Computed values

crystal, system, functional, remark, average bond length of NH3 bonded to 1 cation on the surface with the lower vacuum level [Å], atoms-in-molecules (AIM) charge averaged over NH3 species bonded to 1 cation on the face with the lower-lying vacuum level [e], average bond length of 2-fold coordinated O at the surface with the lower vacuum level [Å], mean net Bader charge of O with 2 nearest-neighbor cations at the face with the lower E_vac [e], average bond length of 3-fold coordinated O at the surface with the lower vacuum level [Å], mean net Bader charge of O with 3 nearest-neighbor cations at the face with the lower E_vac [e]
a free-standing (110) film of 8 cation layers cut from monoclinic (P21/c) Hf0.5Zr0.5O2, "Hf and Zr in alternate planes, with 1 NH3 taken up on each face per 38 Å² cell", r²SCAN+rVV10, not checked against measurements; sensitive to the arrangement of H, 2.33, 0.06, 2.02, -1.28, 2.11, -1.32